At the r2SCAN meta-GGA level, Ca₂Pd₄SbAs₃ (P4̄m2) shows a mean Ca Bader volume of 14.3 Å³, a mean Pd Bader volume of 20.7 Å³, a mean Sb Bader volume of 23.6 Å³ and a mean As Bader volume of 21.4 Å³. At the r2SCAN meta-GGA level, Zr₈Mn (I4/mmm) shows a volume-specific absorption cross-section σ_abs/V of a small sphere in H₂O (400–700 nm) of 15 μm²/μm³ and a volume-specific absorption cross-section σ_abs/V of a small sphere in H₂O (700–1350 nm) of 4.5 μm²/μm³. According to r²SCAN+rVV10, C6H10Cl2N2O (P-1) has a formation enthalpy of -0.4 eV atom⁻¹. At the r²SCAN+U level, Ca₂CrF₆ (P4₂/mnm) shows a conduction-band effective mass of 4.40 m0. At the r2SCAN meta-GGA level, Sr2Au4Ge3Sb (P-4m2) shows a number of electrons in occupied 5d states per Au atom of 9.6, an occupied Au 5d band center relative to the Fermi level of -5.05 eV, a number of electrons in occupied 4s states per Ge atom of 1.7, an occupied Ge 4s band center relative to the Fermi level of -8.47 eV, a number of electrons in occupied 4p states per Ge atom of 3.2 and an occupied Ge 4p band center relative to the Fermi level of -3.21 eV. According to r²SCAN+U+rVV10, C₄H₈CoO₇ (P1̄) has a 45 component of the elastic stiffness tensor in Voigt notation of -7.3 GPa, a 46 component of the elastic stiffness tensor in Voigt notation of 1.6 GPa and a 56 component of the elastic stiffness tensor in Voigt notation of -0.9 GPa. At the r2SCAN meta-GGA level, BaLa₂MgCo (P4/mmm) shows a free-carrier plasma energy without interband screening of 3.01 eV, a lowest-energy plasmon of 9.81 eV, a quasi-static Q_LSPR (−ε1/ε2) at 633 nm of 0.33, a solar-weighted absorptance of an optically thick sample of 40 %, a luminous transmittance T_lum for a 10 nm thin film of 28 % and a hyperbolic bandwidth of 0.00 eV. According to r2SCAN meta-GGA, Ta₂Fe₇ (Fmmm) has a number of electrons in occupied 5d states per Ta atom of 4.1, an occupied Ta 5d band center relative to the Fermi level of -2.75 eV, a number of electrons in occupied 3d states per Fe atom of 6.7 and an occupied Fe 3d band center relative to the Fermi level of -2.68 eV. At the r2SCAN meta-GGA level, BaMgIrZn₂ (P4/mmm) shows a reflectivity (450 nm) of 36 %, a reflectivity (550 nm) of 33 %, a reflectivity (633 nm) of 29 % and a reflectivity (650 nm) of 28 %. At the r²SCAN+rVV10 level, La3Ag3Bi4 (I-43d) shows a calculated Eg (direct) of 0.77 eV and a calculated electronic band gap Eg with SOC included of 0.41 eV. According to r²SCAN+rVV10, Tl₄Nb₂S₁₁ (P1̄) has a me* (4° from [001]) of 2.6 m0, an electron effective mass at 9° from the normal to the bc plane of 5.2 m0 and an effective electron mass at 14° to the b* axis of 13 m0. At the r2SCAN meta-GGA level, TiNbPd (P-3m1) shows a density of states at the Fermi level of 0.85 per eV per atom. At the r²SCAN+rVV10 level, RaBrCl (Pnma) shows an electric field gradient (EFG) Vzz at radium nuclei of -9.44 ×10²¹ V/m², a radium electric field gradient (EFG) asymmetry parameter of 0.93, an electric field gradient (EFG) Vzz at bromine nuclei of -4.09 ×10²¹ V/m², a bromine electric field gradient (EFG) asymmetry parameter of 0.17, a magnitude of CQ(Br) of 30.5 MHz and a highest ν_NQR(Br) of 15.3 MHz. According to r2SCAN meta-GGA, CoPt₂ (Cm) has a net spin moment of 1.0 Bohr magnetons per atom. At the r2SCAN meta-GGA level, Li₃Ba₂NbN₄ (C2/c) shows a mean Li Bader volume of 3.4 Å³, a mean Ba Bader volume of 25.4 Å³, a mean Nb Bader volume of 11.8 Å³ and a mean N Bader volume of 20.3 Å³. According to r²SCAN+rVV10, Ca₄SnBi₂ (C2/m) has a density of states at the Fermi level of 0.002 per eV per atom. At the r2SCAN meta-GGA level, Lu₂Co₁₂P₇ (P6̄) shows a logarithmic derivative of the magnetic moment with respect to volume of 2.22 and a hydrostatic bulk modulus of 210 GPa. At the r2SCAN meta-GGA level, HfTi₃Pd₂ (P4mm) shows an ε1 at 633 nm of -8.9 and an Im(ε) at 633 nm of 27. At the r2SCAN meta-GGA level, CaZrIr₄ (F4̄3m) shows a dNN(Ir–Ir) of 2.63 Å, a first-neighbor distance r(Ca–Ir) of 3.08 Å and a first-neighbor distance r(Zr–Ir) of 3.09 Å. At the r2SCAN meta-GGA level, Ti₂RuGe₂ (P4/mbm) shows a mean Ti Bader volume of 10.7 Å³, a mean Ru Bader volume of 20.1 Å³ and a mean Ge Bader volume of 17.7 Å³. According to r2SCAN meta-GGA, Al2AmCmO6 (Imm2) has an effective density of states for holes at T = 300 K of 9.3e+19 per cm³, a valence-band separation Ev1 − Ev2 within the VBM spin channel of 0.05 eV and a splitting between the highest spin-up and highest spin-down valence states of 1.12 eV. According to r2SCAN meta-GGA, Na₃Rh₃TiS₈ (R3̄m) has a mean Na Bader volume of 9.3 Å³, a mean Rh Bader volume of 14.0 Å³, a mean Ti Bader volume of 8.9 Å³ and a mean S Bader volume of 25.4 Å³. At the r²SCAN shifted to the HSE06 gap + SOC level, Pb₇Bi₄Se₁₃ (C2/m) shows a refractive index in the long-wavelength limit of 4.56, a clamped-ion dielectric permittivity ε(∞) of 20.8, a refractive index n (λ = 589 nm) of 4.94, a long-wavelength birefringence of 0.778, a birefringence at 589 nm of 0.316 and a direct-transition absorption onset at α = 1 × 10⁴ cm⁻¹ of 0.62 eV. At the HSE06 hybrid DFT level, FeRhO₄ (P2₁/c) shows a magnitude of the largest Fe magnetic moment within atomic spheres of 3.80 μ_B, a magnitude of the largest Rh magnetic moment within atomic spheres of 0.67 μ_B and a magnitude of the largest O magnetic moment within atomic spheres of 0.11 μ_B. At the r2SCAN meta-GGA level, Cs₄PaO₅ (P1̄) shows a net spin moment of 0.0 Bohr magnetons per atom. At the r2SCAN meta-GGA level, Pd₈Zn (I4/mmm) shows a plasma energy ħω_p of 5.72 eV, a Fermi-surface rms average of vF of 3.73 ×10⁵ m/s, a ρλ of 7.13 ×10⁻¹⁶ Ω m², a lowest Drude plasma frequency of 5.59 eV, a maximum plasma energy ħω_p of 5.98 eV and a product of bulk resistivity and mean free path (ρ0λ) along the optimal axis of 6.77 ×10⁻¹⁶ Ω m². At the r2SCAN meta-GGA level, Na₄P₄O₈N₄H₄·2H₂O (C2/c) shows a me* (19° from [001]) of 0.54 m0 and a conduction-band effective mass normal to that direction of 0.53 m0. At the r²SCAN+rVV10 shifted to the HSE06 gap level, C₈H₂₀Br₂CoN₄O₄ (P2₁/c) shows a refractive index in the long-wavelength limit of 1.61, a clamped-ion dielectric permittivity ε(∞) of 2.59, a refractive index n (λ = 589 nm) of 1.63, a long-wavelength birefringence of 0.146, a birefringence at 589 nm of 0.154 and an Abbe number of 49. According to r²SCAN+rVV10, C5H4O3N2 (Cmc21) (remark: elastically unstable) has a crystal density of 1.84 g/cm³. At the r²SCAN+U level, CsNaNpCl₆ (P3̄1c) shows a calculated band gap Eg of 2.5 eV. According to r²SCAN+rVV10, C₁₂H₁₆Br₂N₄NiO₄ (P2₁/c) has a number of electrons in occupied 2p states per C atom of 2.5, a C 2p-band center vs. VBM (occupied states) of -5.56 eV, a number of electrons in occupied 2p states per O atom of 4.8, an O 2p-band center vs. VBM (occupied states) of -4.76 eV, a number of electrons in occupied 4p states per Br atom of 5.7 and a Br 4p-band center vs. VBM (occupied states) of -1.22 eV. At the r2SCAN meta-GGA level, Y₂ScRh₅Si₂ (P4/mbm) shows an ε1 at 633 nm of 0.88 and an Im(ε) at 633 nm of 11.